At the r2SCAN level, a Zn atom (bonded to 4 O; 3.04 Å from the defect) at interstitial H (charge +1; as a hydroxyl; nearest metals In at 2.6 Å, In at 2.7 Å, Zn at 2.7 Å, Zn at 2.8 Å and Zn at 3.0 Å) in amorphous oxide with a metal composition of In:Ga:Zn = 2:1:2 (remark: such values missed their lab check; a learned potential made the glass) shows a C_Q(⁶⁷Zn) of -21.8 MHz and an electric field gradient asymmetry parameter of 0.88. According to r2SCAN ΔSCF on r2SCAN+rVV10 geometries, an O atom (bonded to O and 3 Mg of the surface) of reacted atomic O (turned into HO2 (with OH from the slab, on Mg)) on hydroxylated (111) surface of MgO with a bridging OH coverage of 13.1 nm⁻² (surface concentration Γ = 1.09 nm⁻²) (remark: not checked against measurements; other products may be lower; less sure, as electrons probably drifted into a level that the hole pulls down) has an oxygen 1s core-electron binding energy shift (ΔCEBE) from O bonded to 2 H in gaseous H<sub>2</sub>O of -5.00 eV and a final-state contribution to the O 1s core-level shift relative to O bonded to 2 H in gas-phase H<sub>2</sub>O of -2.82 eV.